Within DD-r2SCANH, neutral antisite Cu on the Se sublattice (Cu_Se) in tetragonal Cs4CuKO2Se [P4/mmm] (36-atom cell) (remark: doubtful) is found to have a net spin moment of the cell of 1 μB.
Within PBEsol, an Al-on-N substitution (Al_N) in cubic AgBC4N4 [P-43m] (1 in 16) is found to have a net spin moment of the cell of 2 μB and a largest spin moment on one atom of 0.746 μB.
A H-on-Si substitution (H_Si) in 2H-CSi (1 in 24) was studied in AM05, where its net spin moment of the cell equals 1 μB and its largest spin moment on one atom equals 0.416 μB.
Within LDA, a Br-on-O substitution (Br_O) (site 1 of 3) in a sheet of AsO2 (1 in 16) is found to have a net spin moment of the cell of 1 μB and a largest spin moment on one atom of 0.315 μB.
Within PBEsol, triclinic FeGe5N6O3 [P1] (close pair) is found to have a net spin moment of the cell of 8 μB, a largest spin moment on one atom of 2.920 μB and an interaction energy of the pair (negative for attraction) of -0.398 eV.
A N-on-O substitution (N_O) (site 2 of 2) in orthorhombic CaO3Sn2 [Pnma] (8.33% N) was studied in rSCAN, where its net spin moment of the cell equals 1 μB and its largest spin moment on one atom equals 0.365 μB.
Ga substituting for Ge in Bi2Ge3O9 [P63/m] (1 in 6) was studied in r2SCAN+D3(BJ) (remark: doubtful), where its net spin moment of the cell equals 0.419 μB and its largest spin moment on one atom equals 0.042 μB.
Within TASK, a neutral I vacancy (site 2 of 4) in TlAlI4 [P21/c] (24-atom cell) is found to have a net spin moment of the cell of 1.004 μB and a largest spin moment on one atom of 0.237 μB.
Within PBEsol+SOC, a Nb-on-Zn substitution (Nb_Zn) in chalcopyrite As2SiZn (1 in 10) is found to have a net spin moment of the cell of 0.999 μB, a largest spin moment on one atom of 0.592 μB and a largest orbital moment on one atom, in size of 0.033 μB.
Within PBEsol+SOC, the neutral Al vacancy (V_Al) in cubic Al3BaMn [Pm-3m] (40-atom cell) (remark: doubtful) is found to have a net spin moment of the cell of 2.557 μB and a largest spin moment on one atom of 1.711 μB.
Neutral antisite Cu on the S sublattice (Cu_S) in trigonal CsCu3S2 [P-3m1] (36-atom cell) was studied in PBEsol, where its net spin moment of the cell equals 1 μB and its largest spin moment on one atom equals 0.133 μB.
A Fe-on-Zn substitution (Fe_Zn) in cubic OZn [F-43m] (1 in 16) was studied in PBEsol (remark: doubtful: the moment doesn't fit the electron count, so bands are partly filled on this k-mesh), where its net spin moment of the cell equals 4.415 μB and its largest spin moment on one atom equals 3.470 μB.
In substituting for V in MoVTe4 [P-3m1] (1 in 6) was studied in optPBE-vdW, where its net spin moment of the cell equals 5.955 μB and its largest spin moment on one atom equals 1.236 μB.
A vanadium-on-Cd substitution in zinc-blende CdS (1 in 16) was studied in OFR2 (remark: doubtful: the moment doesn't fit the electron count, so bands are partly filled on this k-mesh), where its net spin moment of the cell equals 2.853 μB and its largest spin moment on one atom equals 2.255 μB.
Within PBEsol+SOC, a Gd-on-Ta substitution (Gd_Ta) (site 1 of 2) in β-BiO4Ta (1 in 4) is found to have a net spin moment of the cell of 6.954 μB, a largest spin moment on one atom of 6.721 μB and a largest orbital moment on one atom, in size of 0.014 μB.
Within r2SCAN, a Mn-on-Mo substitution (Mn_Mo) in α-MoO3 [Pnma] (25% Mn) is found to have a net spin moment of the cell of 1 μB and a largest spin moment on one atom of 0.854 μB.
Neutral antisite Se on the Tl sublattice (Se_Tl) in rhombohedral LaSe2Tl [R-3m] (28-atom cell) was studied in PBEsol, where its net spin moment of the cell equals 3 μB.
The neutral F vacancy (V_F) (next to 3 Li and 1 Mn) in monoclinic F5Li2Mn [C2/c] (32-atom cell) was studied in r2SCAN+rVV10, where its net spin moment of the cell equals 1 μB and its largest spin moment on one atom equals 4.207 μB.
Within HISS, Re substituting for W in WO3 [P-421m] (1 in 8) (remark: doubtful) is found to have a net spin moment of the cell of 0.500 μB and a largest spin moment on one atom of 0.137 μB.
The neutral P vacancy (V_P) (next to 3 Al and 1 In) in orthorhombic Al5InP6 [C222] (24-atom cell) was studied in PBEsol (remark: doubtful: the moment doesn't fit the electron count, so bands are partly filled on this k-mesh), where its net spin moment of the cell equals 0.777 μB and its largest spin moment on one atom equals 0.047 μB.
Within r2SCAN+D3(BJ), a W-on-In substitution (W_In) in beta-InSe [P6_3/mmc] (1 in 16) (remark: doubtful: the moment doesn't fit the electron count, so bands are partly filled on this k-mesh) is found to have a net spin moment of the cell of 1.151 μB and a largest spin moment on one atom of 0.877 μB.
A Sn-on-P substitution (Sn_P) in hexagonal AlHPRb [P6_3mc] (1 in 18) was studied in PBEsol, where its net spin moment of the cell equals 1 μB and its largest spin moment on one atom equals 0.236 μB.
An As-on-S substitution (As_S) (site 2 of 2) in a sheet of Mo3S2Se4 (16.7% As) was studied in PBEsol (remark: doubtful: the moment doesn't fit the electron count, so bands are partly filled on this k-mesh), where its net spin moment of the cell equals 0.537 μB and its largest spin moment on one atom equals 0.079 μB.
A Te-on-Cu substitution (Te_Cu) in 3R-CuO2Sc (1 in 7) was studied in PBEsol, where its net spin moment of the cell equals 0.907 μB and its largest spin moment on one atom equals 0.102 μB.
Within sX-LDA, a Sb-on-S substitution (Sb_S) (site 3 of 5) in monoclinic Pb3S5Zn2 [Cm] (1 in 15) (remark: doubtful) is found to have a net spin moment of the cell of 1 μB.
Cr substituting for Ca (10-fold site) in Ca3SiO [Imma] (4.17% Cr) was studied in r2SCAN, where its net spin moment of the cell equals 4.075 μB and its largest spin moment on one atom equals 3.450 μB.
Within PBEsol, the neutral Cs vacancy (V_Cs) (site 2 of 3) in tetragonal ordered Cs1.5Rb0.5Te [P-4m2] (24-atom cell) is found to have a net spin moment of the cell of 0.986 μB and a largest spin moment on one atom of 0.137 μB.
Within r2SCAN+D3(BJ), the neutral Br vacancy (V_Br) in trigonal Br6HfLi2 [P-31m] (27-atom cell) is found to have a net spin moment of the cell of 0.999 μB and a largest spin moment on one atom of 0.335 μB.
Within rVV10, neutral antisite Se on the P sublattice (Se_P) in monoclinic AlPSe3 [C2/m] (30-atom cell) is found to have a net spin moment of the cell of 1 μB and a largest spin moment on one atom of 0.211 μB.
Within rVV10, a Ru-on-Ga substitution (Ru_Ga) in 2H beta-GaSe (1 in 16) is found to have a net spin moment of the cell of 1 μB and a largest spin moment on one atom of 0.572 μB.
Neutral antisite Ag on the Se sublattice (Ag_Se) in tetragonal AgGaSe2 [P-4m2] (32-atom cell) was studied in v2-sregTM (remark: doubtful: the moment doesn't fit the electron count, so bands are partly filled on this k-mesh), where its net spin moment of the cell equals 0.560 μB and its largest spin moment on one atom equals 0.061 μB.
Within optB86b-vdW, Pb substituting for Sb in Nb3Sb2Te5 [I-43m] (1 in 8) is found to have a net spin moment of the cell of 0.900 μB and a largest spin moment on one atom of 0.136 μB.